Simulation summary

At the r2SCAN+rVV10 level, tetragonal Cu2FeGaTe4 [P-4m2] shows an energy above competing phases of 66 meV/atom.